Calculated properties

rev-vdW-DF2//r2SCAN+rVV10 run on a-Si3N4 with 4.3 NH2/nm² and 4.3 NH/nm², MoCl5 adsorbed on a full inhibitor layer of dichlorodimethylsilane (bound by SiMe2Cl2 + H* → SiC2H6Cl* + HCl; 2.6 per nm²), less one molecule per cell,, supercell area of 1.16 nm² (remark: not checked against measurements; one patch of a glass that a learned potential made; the slab has a lower form) finished: energy change on adsorption of the intact molecule (negative if bound) = -1.05 eV
HSE06 on r2SCAN+rVV10 geometries run on Pca2₁ HfO2 with Al on 3.12% and Nb on 3.12% of the cation sites, zero external stress, single Hf30AlNbO64 SQS cell, concerted ferroelectric switching by O migration across the cation layers via Pbcm (remark: not checked against measurements) finished: switching barrier Eb = 191.3 meV per formula unit
ωB97M-V//ωB97X-D3(BJ) run on the gas-phase dissociative electron attachment e⁻ + AlH3(OMe2) → AlH3⁻ + Me2O (remark: not checked against measurements) finished: thermodynamic threshold (T = 0 K) = 0.71 eV
r2SCAN on HSE06 geometries run on h-BN (space group P63/mmc), interstitial H, at the measured lattice, charge 0, spin 1/2, about C3v symmetry, nucleus: B with 1 H at 1.37 Å and 3 N at 1.48 Å, 1.37 Å from the atom with the most spin (remark: this charge is never the stable one) finished: ¹¹B quadrupolar coupling constant CQ = 1.90 MHz, spin density integrated over the atom's Voronoi cell = 0.016 electrons
B2GP-PLYP-D3(BJ)//ωB97X-D3(BJ) run on gaseous AlMe2(NMe2), name: (dimethylamido)dimethylaluminium (remark: not checked against measurements) finished: adiabatic ionization energy (AIE) = 7.72 eV
PBE0-D3(BJ) on r2SCAN+rVV10 geometries run on silicon-rich amorphous SiN:H containing 13 at.% hydrogen (modeled as Si52N56H16), reaction Si-Si + HF → Si-F + H-Si of one molecule with one Si-Si bond, for a typical Si–Si bond of 2.34 Å, with 3 N and 1 Si neighbors on the attacked atom and 3 N and 1 Si on the leaving atom, whose other bonds make angles of 94°, 101° and 129° with this bond (remark: the glass is a bond-switching model) finished: theoretical Γ-point band gap of the cell before the molecule is introduced = 3.99 eV, theoretical Γ-point band gap of the supercell in the pre-reaction complex = 4.04 eV, theoretical Γ–Γ gap of the periodic cell in the product configuration = 4.10 eV
DD-RSH-CAM run on AlSb (space group F-43m), Zr on Al's site (remark: a charge may not be stable; this method missed its lab check) finished: lowest stable net charge = -2 e
r2SCAN+rVV10 run on free monolayer of MoSe2 (remark: a thin slab's edges, which may be those of its other face) finished: valence band edge position vs. vacuum = -5.58 eV, E_CBM − E_vac = -4.02 eV
HSE06 run on interstitial N inside the layer in free-standing monolayer ZrNCl (β) (remark: not checked against measurements) finished: uncharged-defect formation energy (μ from N2 gas) = 3.82 eV
PBE0-D3(BJ)//ωB97X-D3(BJ) run on gas-phase dissociative ionization e⁻ + GaHMeCl → GaMeCl⁺ + H + 2 e⁻ (remark: not checked against measurements) finished: thermodynamic threshold (T = 0 K) = 10.16 eV
r2SCAN+rVV10 run on lone Nb adatom on a coherently strained 2 ML Nb overlayer on Mo(110) (remark: functionals disagree on its spin; the added element's arrangement is assumed) finished: shortest adatom–Nb bond length at the saddle point of the hop with the lowest activation energy = 2.53 angstrom, height h at the TS of the most favorable hop, above the top atom of the clean surface = 1.97 angstrom, q_Bader(TS), lowest-barrier hop = 0.00 e, magnitude of the Hirshfeld atomic spin population N↑ − N↓ of the adatom at the easiest hop's saddle point = 1.67 μ_B
RPBE at r2SCAN's lattice run on zircon-type ZrSiO4, substitutional F on the O site complexed with a H interstitial defect (F_O–H_i), charge state -1, C1 symmetry finished: d(H–Si) at the defect = 1.475 angstrom, d(F–Si) at the defect = 1.962 angstrom